{"compound": "Mo substituting for Al at the coincidence interface of NiAl(110) with bcc Ta(110)", "system": "one solute atom per 0.70 nm², matched at 2:3 surface cells, rotated by 0°, Ta strained by 0.1% and 0.1%", "method": "RPBE", "remark": "not checked against measurements; an idealized interface, with no sites tried inside the Ta", "E_seg,min (from a substitutional site in bulk NiAl, negative if bound) [eV]": -0.60}
{"compound": "Ti substituting for Al at the Σ5 (210)[001] symmetric tilt grain boundary in NiAl with the CsCl structure", "system": "substituting on the most compressed Al site, one solute atom per 0.73 nm²", "method": "r²SCAN", "remark": "not checked against measurements", "ΔE_seg from a substitutional site in bulk NiAl (negative = attractive) [eV]": -0.12}